When the third transition state in the aqueous cleavage of the Si-C bond of SiF3-CH3 (a cluster model of a low-k organosilicate) by NH2O⁻ (3 further explicit waters, etchant at 1 mol/L, associative path; at this point: Si-C breaks and H transfer) is calculated with ωB97M-V/SMD//B3LYP-D4, the Si-C Wiberg bond order (bond to the leaving group) is 0.35, the intrinsic atomic orbital charge on the central Si is 1.89 e and the intrinsic atomic orbital charge on the leaving C is -0.92 e.
When the second transition state in the aqueous oxidation of the Si-C bond of Si(OH)3-CH2SiH3 (a cluster model of SiC or SiCO) by HO2⁻ (3 further explicit waters, etchant at 1 mol/L, multistep oxidation; at this point: C-O forms, Si-C breaks, O-O breaks and H transfer) is calculated with ωB97M-V/SMD//B3LYP-D4 (remark: probably too high, as this functional overestimates saddles with a long O-O bond), the Si-C Wiberg bond order (bond to the leaving group) is 0.42, the intrinsic atomic orbital charge on the central Si is 1.83 e and the intrinsic atomic orbital charge on the leaving C is -0.98 e.
We ran ωB97M-V/SMD//B3LYP-D4 on the second transition state in the aqueous cleavage of the Si-C bond of SiF3-CH3 (a cluster model of a low-k organosilicate) by HF (2 further explicit waters, etchant at 1 mol/L, associative path; at this point: Si-O forms, Si-C breaks and 2 H transfers) and found that its Si-C Wiberg bond order (bond to the leaving group) is 0.45, its intrinsic atomic orbital charge on the central Si is 2.04 e and its intrinsic atomic orbital charge on the leaving C is -0.87 e.
When the first transition state in the aqueous cleavage of the Si-C bond of SiF3-CH3 (a cluster model of a low-k organosilicate) by OH⁻ with N(CH3)4⁺ (3 further explicit waters, etchant at 1 mol/L, its parts already together, associative path; at this point: Si-O forms and H transfer) is calculated with ωB97M-V/SMD//B3LYP-D4, the Si-C Wiberg bond order (bond to the leaving group) is 0.85, the intrinsic atomic orbital charge on the central Si is 2.00 e, the intrinsic atomic orbital charge on the leaving C is -0.95 e and the Si-O Wiberg bond order (forming bond) is 0.07.
We ran ωB97M-V/SMD//B3LYP-D4 on the transition state in the aqueous cleavage of the Si-C bond of Si(CH2SiH3)F2-CH2SiH3 (a cluster model of SiC or SiCO) by water (3 further explicit waters, in pure water, direct path with no adduct; at this point: Si-O forms, Si-C breaks and 4 H transfers) and found that its Si-C Wiberg bond order (bond to the leaving group) is 0.36, its intrinsic atomic orbital charge on the central Si is 1.84 e, its intrinsic atomic orbital charge on the leaving C is -1.13 e and its Si-O Wiberg bond order (forming bond) is 0.69.
When the intermediate in the aqueous cleavage of the Si-C bond of SiF3-CH(SiH3)2 (a cluster model of SiC or SiCO) by F⁻ (3 further explicit waters, etchant at 1 mol/L, associative path; at this point: adduct) is calculated with ωB97M-V/SMD//B3LYP-D4, the Si-C Wiberg bond order (bond to the leaving group) is 0.66, the intrinsic atomic orbital charge on the central Si is 1.89 e, the intrinsic atomic orbital charge on the leaving C is -1.28 e and the Si-O Wiberg bond order (new bond) is 0.34.
We ran ωB97M-V/SMD//B3LYP-D4 on the first intermediate in the aqueous cleavage of the Si-C bond of Si(OH)3-CH(SiH3)2 (a cluster model of SiC or SiCO) by acid hydrolysis with H3O⁺ (3 further explicit waters, etchant at 1 mol/L, dissociative path; at this point: with the bond whole) and found that its Si-C Wiberg bond order (bond to the leaving group) is 0.23, its intrinsic atomic orbital charge on the central Si is 1.94 e and its intrinsic atomic orbital charge on the leaving C is -1.14 e.
When the intermediate in the aqueous cleavage of the Si-C bond of Si(OH)3-CH2SiH3 (a cluster model of SiC or SiCO) by acid hydrolysis with H3O⁺ (6 further explicit waters, etchant at 1 mol/L, direct path with no adduct; at this point: with the bond whole) is calculated with ωB97M-V/SMD//B3LYP-D4, the Si-C Wiberg bond order (bond to the leaving group) is 0.32, the intrinsic atomic orbital charge on the central Si is 1.95 e and the intrinsic atomic orbital charge on the leaving C is -1.01 e.
When the second transition state in the aqueous cleavage of the Si-C bond of Si(OSiH3)3-CH3 (a cluster model of a low-k organosilicate) by OH⁻ (3 further explicit waters, etchant at 1 mol/L, associative path; at this point: Si-C breaks and H transfer) is calculated with ωB97M-V/SMD//B3LYP-D4, the Si-C Wiberg bond order (bond to the leaving group) is 0.23, the intrinsic atomic orbital charge on the central Si is 1.86 e and the intrinsic atomic orbital charge on the leaving C is -1.02 e.
We ran ωB97M-V/SMD//B3LYP-D4 on the first transition state in the aqueous cleavage of the Si-C bond of Si(OH)3-C≡CH (a cluster model of a low-k film, as made or after a plasma) by acid hydrolysis with H3O⁺ (3 further explicit waters, etchant at 1 mol/L, associative path; at this point: Si-O forms) and found that its Si-C Wiberg bond order (bond to the leaving group) is 0.74, its intrinsic atomic orbital charge on the central Si is 1.82 e, its intrinsic atomic orbital charge on the leaving C is -0.49 e and its Si-O Wiberg bond order (forming bond) is 0.21.
When the third transition state in the aqueous cleavage of the Si-C bond of SiF3-CH2SiH3 (a cluster model of SiC or SiCO) by water (3 further explicit waters, in pure water, associative path; at this point: Si-C breaks and H transfer) is calculated with ωB97M-V/SMD//B3LYP-D4, the Si-C Wiberg bond order (bond to the leaving group) is 0.49, the intrinsic atomic orbital charge on the central Si is 1.98 e and the intrinsic atomic orbital charge on the leaving C is -1.10 e.
When the second transition state in the aqueous cleavage of the Si-C bond of Si(OH)3-CH2SiH3 (a cluster model of SiC or SiCO) by HF2⁻ (6 further explicit waters, etchant at 1 mol/L, associative path; at this point: Si-C breaks and 3 H transfers) is calculated with ωB97M-V/SMD//B3LYP-D4, the Si-C Wiberg bond order (bond to the leaving group) is 0.16, the intrinsic atomic orbital charge on the central Si is 1.94 e and the intrinsic atomic orbital charge on the leaving C is -1.22 e.
When the second transition state in the aqueous cleavage of the Si-C bond of SiF3-CH3 (a cluster model of a low-k organosilicate) by H3PO4 (3 further explicit waters, etchant at 1 mol/L, associative path; at this point: Si-O forms, Si-C breaks and H transfer) is calculated with ωB97M-V/SMD//B3LYP-D4, the Si-C Wiberg bond order (bond to the leaving group) is 0.44, the intrinsic atomic orbital charge on the central Si is 2.00 e and the intrinsic atomic orbital charge on the leaving C is -0.86 e.
We ran ωB97M-V/SMD//B3LYP-D4 on the first transition state in the aqueous cleavage of the Si-C bond of SiF-CH2 at a corner of the cage Si4(CH2)6, whose other corners bear H (a cluster model of SiC) by HF2⁻ (3 further explicit waters, etchant at 1 mol/L, associative path; at this point: Si-F forms) and found that its Si-C Wiberg bond order (bond to the leaving group) is 0.72, its intrinsic atomic orbital charge on the central Si is 1.60 e, its intrinsic atomic orbital charge on the leaving C is -1.10 e and its Si-F Wiberg bond order (forming bond) is 0.24.
We ran ωB97M-V/SMD//B3LYP-D4 on the first transition state in the aqueous cleavage of the Si-C bond of Si(OH)2F-CH3 (a cluster model of a low-k organosilicate) by F⁻ (3 further explicit waters, etchant at 1 mol/L, associative path; at this point: Si-F forms) and found that its Si-C Wiberg bond order (bond to the leaving group) is 0.78, its intrinsic atomic orbital charge on the central Si is 1.87 e, its intrinsic atomic orbital charge on the leaving C is -0.94 e and its Si-F Wiberg bond order (forming bond) is 0.17.
When the second transition state in the aqueous cleavage of the Si-C bond of Si(OSiH3)2(OH)-CH3 (a cluster model of a low-k organosilicate) by HF2⁻ (3 further explicit waters, etchant at 1 mol/L, associative path; at this point: Si-C breaks and H transfer) is calculated with ωB97M-V/SMD//B3LYP-D4, the Si-C Wiberg bond order (bond to the leaving group) is 0.43, the intrinsic atomic orbital charge on the central Si is 1.87 e and the intrinsic atomic orbital charge on the leaving C is -0.86 e.
We ran ωB97M-V/SMD//B3LYP-D4 on the first transition state in the aqueous oxidation of the Si-C bond of SiF3-CH3 (a cluster model of a low-k organosilicate) by H2SO5 (3 further explicit waters, etchant at 1 mol/L, its parts already together, multistep oxidation; at this point: Si-O forms and H transfer) and found that its Si-C Wiberg bond order (bond to the leaving group) is 0.79, its intrinsic atomic orbital charge on the central Si is 1.93 e, its intrinsic atomic orbital charge on the leaving C is -0.94 e and its Si-O Wiberg bond order (forming bond) is 0.37.
We ran ωB97M-V/SMD//B3LYP-D4 on the second transition state in the aqueous cleavage of the Si-C bond of SiF3-CH3 (a cluster model of a low-k organosilicate) by two HF (3 further explicit waters, etchant at 1 mol/L, its parts already together, associative path; at this point: Si-F forms, Si-C breaks and H transfer) and found that its Si-C Wiberg bond order (bond to the leaving group) is 0.42, its intrinsic atomic orbital charge on the central Si is 2.04 e, its intrinsic atomic orbital charge on the leaving C is -0.85 e and its Si-F Wiberg bond order (forming bond) is 0.04.
We ran ωB97M-V/SMD//B3LYP-D4 on the first transition state in the aqueous cleavage of the Si-C bond of SiF3-CH3 (a cluster model of a low-k organosilicate) by F⁻ with NH4⁺ (3 further explicit waters, etchant at 1 mol/L, its parts already together, associative path; at this point: Si-F forms) and found that its Si-C Wiberg bond order (bond to the leaving group) is 0.85, its intrinsic atomic orbital charge on the central Si is 2.00 e, its intrinsic atomic orbital charge on the leaving C is -0.96 e and its Si-F Wiberg bond order (forming bond) is 0.06.
When the second transition state in the aqueous cleavage of the Si-C bond of SiF3-CH(SiH3)2 (a cluster model of SiC or SiCO) by water (3 further explicit waters, in pure water, associative path; at this point: Si-C breaks and H transfer) is calculated with ωB97M-V/SMD//B3LYP-D4, the Si-C Wiberg bond order (bond to the leaving group) is 0.26, the intrinsic atomic orbital charge on the central Si is 1.98 e and the intrinsic atomic orbital charge on the leaving C is -1.30 e.
When the intermediate in the aqueous cleavage of the Si-C bond of Si(OH)3-C2H5 (a cluster model of a low-k film, as made or after a plasma) by OH⁻ (3 further explicit waters, etchant at 1 mol/L, associative path; at this point: adduct) is calculated with ωB97M-V/SMD//B3LYP-D4, the Si-C Wiberg bond order (bond to the leaving group) is 0.74, the intrinsic atomic orbital charge on the central Si is 1.76 e and the intrinsic atomic orbital charge on the leaving C is -0.71 e.
We ran ωB97M-V/SMD//B3LYP-D4 on the second transition state in the aqueous cleavage of the Si-C bond of Si(CH2SiH3)F2-CH2SiH3 (a cluster model of SiC or SiCO) by HF2⁻ (3 further explicit waters, etchant at 1 mol/L, associative path; at this point: Si-C breaks and H transfer) and found that its Si-C Wiberg bond order (bond to the leaving group) is 0.49, its intrinsic atomic orbital charge on the central Si is 1.86 e and its intrinsic atomic orbital charge on the leaving C is -1.07 e.
We ran ωB97M-V/SMD//B3LYP-D4 on the intermediate in the aqueous cleavage of the Si-C bond of Si(OH)3-CH2SiH3 (a cluster model of SiC or SiCO) by HF (no further explicit waters, etchant at 1 mol/L, associative path; at this point: adduct) and found that its Si-C Wiberg bond order (bond to the leaving group) is 0.76, its intrinsic atomic orbital charge on the central Si is 1.85 e, its intrinsic atomic orbital charge on the leaving C is -1.13 e and its Si-F Wiberg bond order (new bond) is 0.48.
We ran ωB97M-V/SMD//B3LYP-D4 on aqueous Si(OH)3-CH2SiH3 (before any attack on the bond shown by the dash) and found that its Si-C Wiberg bond order (bond to the leaving group) is 0.78, its intrinsic atomic orbital charge on the central Si is 1.86 e, its intrinsic atomic orbital charge on the leaving C is -1.14 e, its HOMO energy is -10.857 eV and its LUMO energy (may be a diffuse state) is 0.716 eV.
When the second transition state in the aqueous oxidation of the Si-C bond of Si(OH)3-CH3 (a cluster model of a low-k organosilicate) by peracetic acid (3 further explicit waters, etchant at 1 mol/L, multistep oxidation; at this point: C-O forms, Si-C breaks, O-O breaks and H transfer) is calculated with ωB97M-V/SMD//B3LYP-D4 (remark: probably too high, as this functional overestimates saddles with a long O-O bond), the Si-C Wiberg bond order (bond to the leaving group) is 0.51, the intrinsic atomic orbital charge on the central Si is 1.81 e and the intrinsic atomic orbital charge on the leaving C is -0.80 e.
When the intermediate in the aqueous cleavage of the Si-C bond of SiF3-CH3 (a cluster model of a low-k organosilicate) by OH⁻ (6 further explicit waters, etchant at 1 mol/L, associative path; at this point: adduct) is calculated with ωB97M-V/SMD//B3LYP-D4, the Si-C Wiberg bond order (bond to the leaving group) is 0.78, the intrinsic atomic orbital charge on the central Si is 1.89 e, the intrinsic atomic orbital charge on the leaving C is -0.93 e and the Si-O Wiberg bond order (new bond) is 0.72.
We ran ωB97M-V/SMD//B3LYP-D4 on the intermediate in the aqueous cleavage of the Si-C bond of SiF3-CH3 (a cluster model of a low-k organosilicate) by H3PO4 (3 further explicit waters, etchant at 1 mol/L, associative path; at this point: adduct) and found that its Si-C Wiberg bond order (bond to the leaving group) is 0.80, its intrinsic atomic orbital charge on the central Si is 1.91 e, its intrinsic atomic orbital charge on the leaving C is -0.94 e and its Si-O Wiberg bond order (new bond) is 0.61.
When the second transition state in the aqueous cleavage of the Si-C bond of Si(OH)3-CH2SiH3 (a cluster model of SiC or SiCO) by water (4 further explicit waters, in pure water, associative path; at this point: Si-C breaks and H transfer) is calculated with ωB97M-V/SMD//B3LYP-D4, the Si-C Wiberg bond order (bond to the leaving group) is 0.16, the intrinsic atomic orbital charge on the central Si is 1.90 e and the intrinsic atomic orbital charge on the leaving C is -1.23 e.
When the first transition state in the aqueous cleavage of the Si-C bond of SiF3-CH(SiH3)2 (a cluster model of SiC or SiCO) by F⁻ (3 further explicit waters, etchant at 1 mol/L, associative path; at this point: Si-F forms and Si-O forms) is calculated with ωB97M-V/SMD//B3LYP-D4, the Si-C Wiberg bond order (bond to the leaving group) is 0.74, the intrinsic atomic orbital charge on the central Si is 1.93 e and the intrinsic atomic orbital charge on the leaving C is -1.31 e.
We ran ωB97M-V/SMD//B3LYP-D4 on the second transition state in the aqueous cleavage of the Si-C bond of Si(NH2)3-CH2SiH3 (a cluster model of SiCN) by HF (3 further explicit waters, etchant at 1 mol/L, associative path; at this point: Si-O forms and H transfer) and found that its Si-C Wiberg bond order (bond to the leaving group) is 0.75, its intrinsic atomic orbital charge on the central Si is 1.70 e, its intrinsic atomic orbital charge on the leaving C is -1.10 e and its Si-O Wiberg bond order (forming bond) is 0.14.
When the intermediate in the aqueous cleavage of the Si-C bond of Si(OH)3-CH2CH2SiH3 (a cluster model of SiC or SiCO) by F⁻ (3 further explicit waters, etchant at 1 mol/L, associative path; at this point: adduct) is calculated with ωB97M-V/SMD//B3LYP-D4, the Si-C Wiberg bond order (bond to the leaving group) is 0.73, the intrinsic atomic orbital charge on the central Si is 1.81 e, the intrinsic atomic orbital charge on the leaving C is -0.72 e and the Si-F Wiberg bond order (new bond) is 0.39.
We ran ωB97M-V/SMD//B3LYP-D4 on the second transition state in the aqueous cleavage of the Si-C bond of Si(OH)3-CH3 (a cluster model of a low-k organosilicate) by F⁻ with NH4⁺ (3 further explicit waters, etchant at 1 mol/L, its parts already together, associative path; at this point: Si-C breaks and H transfer) and found that its Si-C Wiberg bond order (bond to the leaving group) is 0.25, its intrinsic atomic orbital charge on the central Si is 1.91 e and its intrinsic atomic orbital charge on the leaving C is -0.98 e.